compound	system	functional	remark	result
ligand redistribution ZnCl₂(g) + AlH(CH₃)₂(g) → ZnHCl(g) + Al(CH₃)₂Cl(g)	-	ωB97X-D3(BJ)	-	ΔS_rxn at 298 K and 1 bar 2.5 J/(mol K); zero-point vibrational energy contribution to the heat of reaction 1.4 kJ mol⁻¹
single N-for-O substitution in an amorphous oxide with cation composition In:Ga:Zn = 1:1:4	O site, d(O–Ga) = 1.85, 1.85 Å and d(O–Zn) = 1.92 Å in the pristine structure, EF = E_CBM, chemical potentials from ½N₂ and ½O₂	HISS	a learned potential made the glass; not checked against measurements, and a related check on crystals missed; a single hole may be bound too weakly; one site in one model	E^f (q = 0) 4.56 eV
gaseous PH2(OEt)	name: ethoxyphosphine	binary-encounter-Bethe (BEB) theory on Hartree-Fock orbitals with an ωB97M-V threshold	not checked against measurements	total electron ionization (EI) cross-section maximum 10.6 Å²; peak position of the electron-impact ionization cross section 76 eV
one Mo atom on free-standing monolayer 1H-MoS₂ with one S vacancy in the top face, under 4% biaxial tensile strain	-	rev-vdW-DF2 on r2SCAN+rVV10 geometries	not checked against measurements; the top is a crossing of two electronic states; a lower path may be missing; a trap on the path costs more to leave; leaving the opening costs more	top-to-bottom penetration barrier (Eb) from the as-landed adsorbed state 1.87 eV; ΔE‡ for upward passage through the sheet, relative to the landing site on the lower face 2.34 eV